Simulation summary

## Fe2CoNi intermetallic (space group Imm2, orthorhombic), (100) surface plane, 6.2 Å thick film
PBE results
surface energy σ: 2.17 J/m^2